{"formula": "orthorhombic perovskite terbium orthoferrite", "xc": "PBEsol+U", "frequency of the most intense IR-active phonon [cm^-1]": 309, "highest infrared intensity among the vibrational modes [km/mol]": 962, "infrared intensity sum [km/mol]": 5198, "highest polar longitudinal optical phonon frequency [cm^-1]": 618}
{"formula": "TeSe2", "sg": "P2_1", "xc": "r2SCAN+rVV10 and r2SCAN", "frequency of the most intense IR-active phonon [cm^-1]": 99, "highest infrared intensity among the vibrational modes [km/mol]": 141, "infrared intensity sum [km/mol]": 351, "highest polar longitudinal optical phonon frequency [cm^-1]": 227}
{"formula": "PrB3O6", "sg": "C2/c", "xc": "DFT-r2SCAN", "frequency of the most intense IR-active phonon [cm^-1]": 1415, "highest infrared intensity among the vibrational modes [km/mol]": 2474, "infrared intensity sum [km/mol]": 10104, "highest polar longitudinal optical phonon frequency [cm^-1]": 1566}
{"formula": "CsMgCl3", "sg": "P63/mmc", "xc": "r2SCAN+rVV10 and r2SCAN", "frequency of the most intense IR-active phonon [cm^-1]": 314, "highest infrared intensity among the vibrational modes [km/mol]": 401, "infrared intensity sum [km/mol]": 833, "highest polar longitudinal optical phonon frequency [cm^-1]": 357}